Within PBEsol, Po2Te in #164 is found to have a 300 K resistivity of 8-nm-wide square nanowires calculated with spin-orbit interaction of 45.6 uOhm cm.
Within PBEsol, BaZnSnAs in #139 is found to have a 300 K resistivity of 8-nm-wide square nanowires calculated with spin-orbit interaction of 39.7 uOhm cm.
Within PBEsol, ScHfN2 in #123 is found to have a 300 K resistivity of 8-nm-wide square nanowires calculated with spin-orbit interaction of 17.7 uOhm cm.